Crystal  Symmetry  System  measured  Functional  Remark  Result
MnTe (manganese monotelluride)  P63/mmc  at 2 GPa  MnTe (NiAs type, P63/mmc) at ambient pressure: ordered moment = 5 μB (for Mn)  vdW-DF  -  mean Fermi velocity 3.175 10⁵ m/s; largest spin moment on one atom 3.871 μB
VNbCB  R3m  -  -  BLYP  -  mean Fermi velocity 3.581 10⁵ m/s
L12 Ni3Ge  -  at 2 GPa  -  AM05  -  mean Fermi velocity 1.629 10⁵ m/s
Ag2AlSn intermetallic  P-6m2  -  -  DFT-LDA  -  mean Fermi velocity 11.21 10⁵ m/s
ZnGeN2 (zinc germanium dinitride)  P-6m2  at 6 GPa  -  PBE+D3(BJ)  -  mean Fermi velocity 3.660 10⁵ m/s
PtSTe  R3m  -  -  optB88-vdW  -  mean Fermi velocity 2.995 10⁵ m/s
MgGePBi  R3m  +1.6% uniaxial strain along [1-100], other dimensions held  -  PBE+D3(BJ)  -  mean Fermi velocity 8.339 10⁵ m/s
SiSn  Pm-3m  -  -  DFT-LDA  -  mean Fermi velocity 13.63 10⁵ m/s; energy relative to the Pmma structure 268.7 meV/atom
NiCuAl2 intermetallic  P4/mmm  on the lattice of RuCuAl2  -  GGA-PBEsol  doubtful  mean Fermi velocity 9.758 10⁵ m/s
Cu3Ni  Pm-3m  -  -  SCAN  doubtful  mean Fermi velocity 5.007 10⁵ m/s
L12 Pd3Au  Pm-3m  +2% biaxial strain in the (110) plane, other dimensions held  -  PW91  doubtful  mean Fermi velocity 2.397 10⁵ m/s
WMoN2  P3m1  -2% biaxial strain in the (10-10) plane  -  r²SCAN  doubtful  mean Fermi velocity 3.435 10⁵ m/s